DFT results

PtTi2SSe5 [P3m1], at a pressure of 4 GPa by HSE -> near-Fermi-level density of states (DOS, window half-width ≈ 0.2 eV) 0.102 states/eV per atom